{"formula": "β-tungsten monoboride", "case": "(100) top surface, current in that plane and perpendicular to [001], single crystal with fully diffuse surfaces", "xc": "r2SCAN + a Boltzmann size-effect model", "remark": "not checked against measurements; its bulk resistivity comes from a calculation that missed its lab check", "square-wire resistivity at 295 K (5 nm wide) [μΩ cm]": 28.0, "square-wire resistivity at 295 K (10 nm wide) [μΩ cm]": 19.8, "square-wire resistivity at 295 K (20 nm wide) [μΩ cm]": 15.8}
{"formula": "YAu2", "sg": "I4/mmm, #139", "case": "(101) top surface, current along [010], single crystal with fully diffuse surfaces", "xc": "r2SCAN + a Boltzmann size-effect model", "remark": "not checked against measurements; its bulk resistivity comes from a calculation that missed its lab check", "square-wire resistivity at 295 K (5 nm wide) [μΩ cm]": 40.8, "square-wire resistivity at 295 K (10 nm wide) [μΩ cm]": 26.6, "square-wire resistivity at 295 K (20 nm wide) [μΩ cm]": 19.2}
{"formula": "purple plague (AuAl2)", "case": "(111) top surface, current in that plane and perpendicular to [10-1], single crystal with fully diffuse surfaces", "xc": "r2SCAN + a Boltzmann size-effect model", "remark": "not checked against measurements; its bulk resistivity comes from a calculation that missed its lab check", "square-wire resistivity at 295 K (5 nm wide) [μΩ cm]": 26.0, "square-wire resistivity at 295 K (10 nm wide) [μΩ cm]": 15.8, "square-wire resistivity at 295 K (20 nm wide) [μΩ cm]": 10.7}
{"formula": "MgZn2-type Cu2Cd", "case": "averaged over orientations, single crystal with fully diffuse surfaces", "xc": "PBEsol + a Boltzmann size-effect model", "remark": "not checked against measurements; its bulk resistivity comes from a calculation that missed its lab check", "square-wire resistivity at 295 K (5 nm wide) [μΩ cm]": 25.6, "square-wire resistivity at 295 K (10 nm wide) [μΩ cm]": 16.2, "square-wire resistivity at 295 K (20 nm wide) [μΩ cm]": 11.4, "square-wire resistivity at 295 K (50 nm wide) [μΩ cm]": 8.53}
{"formula": "LiIr", "sg": "P-6m2, #187", "case": "averaged over orientations, single crystal with fully diffuse surfaces", "xc": "r2SCAN + a Boltzmann size-effect model", "remark": "not checked against measurements; its bulk resistivity comes from a calculation that missed its lab check", "square-wire resistivity at 295 K (5 nm wide) [μΩ cm]": 1510, "square-wire resistivity at 295 K (10 nm wide) [μΩ cm]": 935, "square-wire resistivity at 295 K (20 nm wide) [μΩ cm]": 656, "square-wire resistivity at 295 K (50 nm wide) [μΩ cm]": 502}
{"formula": "Pd5AgP", "sg": "P4/mmm, #123", "case": "(111) top surface, current along [1-10], single crystal with fully diffuse surfaces", "xc": "r2SCAN + a Boltzmann size-effect model", "remark": "not checked against measurements; its bulk resistivity comes from a calculation that missed its lab check", "square-wire resistivity at 295 K (5 nm wide) [μΩ cm]": 36.1, "square-wire resistivity at 295 K (10 nm wide) [μΩ cm]": 22.6, "square-wire resistivity at 295 K (20 nm wide) [μΩ cm]": 15.6}
{"formula": "Li2MgIn", "sg": "Fm-3m, #225", "case": "averaged over orientations, single crystal with fully diffuse surfaces", "xc": "r2SCAN + a Boltzmann size-effect model", "remark": "not checked against measurements; its bulk resistivity comes from a calculation that missed its lab check", "square-wire resistivity at 295 K (5 nm wide) [μΩ cm]": 31.9, "square-wire resistivity at 295 K (10 nm wide) [μΩ cm]": 20.2, "square-wire resistivity at 295 K (20 nm wide) [μΩ cm]": 14.3, "square-wire resistivity at 295 K (50 nm wide) [μΩ cm]": 10.8}
{"formula": "BaAg5", "sg": "P6/mmm, #191", "case": "(0001) top surface, current along [11-20], single crystal with fully diffuse surfaces", "xc": "r2SCAN + a Boltzmann size-effect model", "remark": "not checked against measurements; its bulk resistivity comes from a calculation that missed its lab check", "square-wire resistivity at 295 K (5 nm wide) [μΩ cm]": 77.4, "square-wire resistivity at 295 K (10 nm wide) [μΩ cm]": 58.3, "square-wire resistivity at 295 K (20 nm wide) [μΩ cm]": 47.9}
{"formula": "Pt2Mo-type VNi2", "case": "(011) top surface, current along [100], single crystal with fully diffuse surfaces", "xc": "r2SCAN + a Boltzmann size-effect model", "remark": "not checked against measurements; its bulk resistivity comes from a calculation that missed its lab check", "square-wire resistivity at 295 K (5 nm wide) [μΩ cm]": 15.8, "square-wire resistivity at 295 K (10 nm wide) [μΩ cm]": 12.4, "square-wire resistivity at 295 K (20 nm wide) [μΩ cm]": 10.7}
{"formula": "cubic Laves phase Al2Lu", "case": "(111) top surface, current along [10-1], single crystal with fully diffuse surfaces", "xc": "r2SCAN + a Boltzmann size-effect model", "remark": "not checked against measurements; its bulk resistivity comes from a calculation that missed its lab check", "square-wire resistivity at 295 K (5 nm wide) [μΩ cm]": 49.3, "square-wire resistivity at 295 K (10 nm wide) [μΩ cm]": 34.7, "square-wire resistivity at 295 K (20 nm wide) [μΩ cm]": 27.4}
{"formula": "D019 MoIr3", "case": "(0001) top surface, current along [11-20], single crystal with fully diffuse surfaces", "xc": "r2SCAN + a Boltzmann size-effect model", "remark": "not checked against measurements; its bulk resistivity comes from a calculation that missed its lab check", "square-wire resistivity at 295 K (5 nm wide) [μΩ cm]": 31.3, "square-wire resistivity at 295 K (10 nm wide) [μΩ cm]": 23.1, "square-wire resistivity at 295 K (20 nm wide) [μΩ cm]": 18.9}
{"formula": "Ta3B2", "sg": "P4/mbm, #127", "case": "(100) top surface, current along [001], single crystal with fully diffuse surfaces", "xc": "r2SCAN + a Boltzmann size-effect model", "remark": "not checked against measurements; its bulk resistivity comes from a calculation that missed its lab check", "square-wire resistivity at 295 K (5 nm wide) [μΩ cm]": 27.8, "square-wire resistivity at 295 K (10 nm wide) [μΩ cm]": 17.4, "square-wire resistivity at 295 K (20 nm wide) [μΩ cm]": 11.9}